Simulation summary

Calculations on a surface Mo atom (bonded to 10 Mo, and to 2 O and Ru of the adsorbate; 0.2 Å above the adsorbate-free surface's top heavy atom) beside reacted RuO4 (split into ORu (on Mo) and 3 × O (on Mo)) on clean Mo(110) (surface coverage 0.89 nm⁻²) with r²SCAN on r²SCAN+rVV10 geometries (remark: other products may be lower) yield a Bader charge on Mo in the ground state of 0.74 e and a Q$_{Bader}$ of Mo (final state, incl. core-hole charge) of 0.29 e.